DFT results

[ωB97M-V/SMD//B3LYP-D4] second intermediate in the cleavage of the Zr–O bond of the ZrO₂ cluster model Zr(OH)₂F-OZr(OH)₃ by HF₂⁻ in aqueous solution, 3 further explicit waters, etchant at 1 mol/L, a path on which the metal first binds the new group; at this point: with the bond whole and a new group other than water on the metal: Wiberg bond order (WBO) of the zirconium–oxygen bond to the leaving group = 0.45, partial charge on the central Zr from IAO population analysis = 1.82 e, IAO partial charge of the leaving oxygen atom = -0.83 e
[HISS] interstitial F in amorphous In-Ga-Zn oxide (In:Ga:Zn = 2:3:1), at a site where it rests at charge -1 as a fluoride ion, with F bonded to In at 2.09 Å, In at 2.23 Å, Fermi level at the conduction band minimum, against ½F2 (remark: a learned potential made the glass; not checked against measurements; one site in one model): E_form, charge state -1 = -4.17 eV
[LAK on r²SCAN geometries] amorphous InGaZnO4 (cooled at 3 K/ps), O atom (bonded to 4 In at 2.11 to 2.20 Å), defect-free, quenched sample 4 (remark: such values missed their lab check; a learned potential made the glass): C_Q (e²qQ/h) of ¹⁷O = -1.30 MHz
[PBE0-D3(BJ)//ωB97X-D3(BJ)] gaseous ZnMe(OMe), name: methoxo(methyl)zinc (remark: not checked against measurements): ionisation energy (vertical) = 9.33 eV, adiabatic IE = 8.93 eV
[transition-state theory on optB88-vdW//r²SCAN+rVV10] Ru (0001), bare, reaction Hf(MeCp)2Me(OMe) → C14H19HfO* + H* (by C-H scission; Hf(MeCp)2Me(OMe) = methoxo(methyl)bis(methylcyclopentadienyl)hafnium) at a full inhibitor layer of acetylacetone (enol) (bound by Hacac → C5H7O2* + ½ H2; 2.5 per nm²), less one molecule per cell,, supercell area 1.57 nm², p_gas = 10 Pa (remark: not checked against measurements; assumes that the H is carried off; with estimated vibrations): log10 of the site-normalized net reaction rate in s⁻¹ at 150 °C, with competing channels neglected = -2.5, log10 of the site-normalized net reaction rate in s⁻¹ at 250 °C, with competing channels neglected = -2.9, log10 of the site-normalized net reaction rate in s⁻¹ at 350 °C, with competing channels neglected = -3.1
[optB88-vdW//rev-vdW-DF2] reaction TaH2Cp2* → TaH2(Cp)* + (Cp)* on Si-terminated TaSi2(10-12) (remark: this method puts whole depositions too far uphill; the surface itself rearranges): reaction energy with each species adsorbed separately = -0.68 eV
[HSE06 (relaxed in HSE06)] interstitial hydrogen in amorphous indium gallium zinc oxide (In:Ga:Zn = 4:1:1), 174-atom model no. 5 (remark: a learned potential made the glass; the activation energy is too high, to judge by measurements): Em (long-range, from the deepest site), q = +1 = 1.25 eV
[hybrid DFT (HSE06)] polar orthorhombic (Pca21) Hf0.5Zr0.5O2 with S on 6.25% of the anion sites, stress-free, Hf₁₆Zr₁₆O₆₀S₄ SQS supercell, one configuration (remark: not checked against measurements): mean electronic dielectric constant = 4.93
[r²SCAN+rVV10//rev-vdW-DF2] single-atom Cl adsorbate on the mixed N+Ti termination of TiN(100) (remark: the same calculation in rev-vdW-DF2 missed its lab check): energy of adsorption (negative = exothermic) = -4.20 eV, formation energy with HCl(g) and H₂(g) as reference states = -1.93 eV
[B2GP-PLYP-D3(BJ)//ωB97X-D3(BJ)] gas-phase dissociative ionization e⁻ + PH(NHMe)2 → P(NHMe)2⁺ + H + 2 e⁻ (remark: not checked against measurements): thermodynamic threshold (T = 0 K) = 8.69 eV
[rev-vdW-DF2] solid Ga(C5H7O2)3, molecular solid, P21/c, 4 f.u. per primitive cell, assumed isostructural with the aluminum analogue (remark: this method missed its lab check on differences between like compounds; melting and decomposition are ignored; this method overstates metal-organics' vapor pressures, on average over tenfold; a very soft mode may overstate the entropy and pressure; this functional's sublimation energies depend on the pseudopotentials): common logarithm of the equilibrium vapor pressure in Pa at 25 °C = -3.4, common logarithm of the equilibrium vapor pressure in Pa at 75 °C = 0.1, common logarithm of the equilibrium vapor pressure in Pa at 125 °C = 2.6, common logarithm of the equilibrium vapor pressure in Pa at 175 °C = 4.6, equilibrium sublimation temperature at p = 1 Torr = 387 K
[ωB97M-V//r²SCAN+rVV10] H₂O on Si₀.₅Ge₀.₅(100)-(2×1):Cl, one Cl on every dimer atom, adsorbed as the whole molecule, 0.82 per square nanometre (remark: not checked against measurements; one random arrangement of the alloy): adsorption energy, defined as E(adsorbate/surface) − E(surface) − E(free adsorbate) = -0.57 eV